Computed values

the Ir(100) [Fm3̄m]/LiI(100) [Fm3̄m] interface was studied in r2SCAN+rVV10 (remark: this method failed a lab check: work of separation), where its work of separation equals 1.05 J/m².
the Ac(100) [Fm3̄m]/SrSe(100) [Fm3̄m] interface was studied in r2SCAN+rVV10 (remark: this method failed a lab check: work of separation), where its work of separation equals 0.643 J/m².
a TiAl(101) coating on Ti-terminated Ti₂SnC(0001) was studied in r2SCAN+rVV10, where its work of separation equals 4.00 J/m², its work of adhesion (at most twice the metal's surface energy) equals 4.00 J/m², its contact angle equals 17.4 degrees and its spacing equals 2.43 Å.
Within r²SCAN, the Sc₂MgGa₂ (310) surface [P4/mbm] is found to have a surface energy of 1.38 J/m².
Si₃Ge(210) [P4̄m2] [diamond structure (310)] grown on RbTmS₂(101̄4) [R3̄m] was studied in r2SCAN+rVV10 with HSE06 band edges (remark: 4f levels left out), where its valence offset (film less substrate) equals 1.56 eV and its conduction offset (film less substrate) equals -0.801 eV.
Within r²SCAN, Fe₇GaAl₄ [P3̄m1] is found to have a largest atomic moment of 2.63 μB, a magnetisation of 1.29 T, a size of the spin polarisation at Fermi level of 52 % and a lead of parallel spins over the best other order of 23 meV per magnetic atom.
Within r²SCAN, Pt₃Hf on an a-HfO₂ substrate (remark: a learned potential made the glass) is found to have a work function of the parted electrode of 4.39 eV and a unrelaxed work of separation of 2.33 J/m².
Sn₃Bi on an a-HfO₂ substrate was studied in r²SCAN (remark: a learned potential made the glass; this method failed a lab check: effective work function on HfO₂), where its effective work function equals 4.11 eV.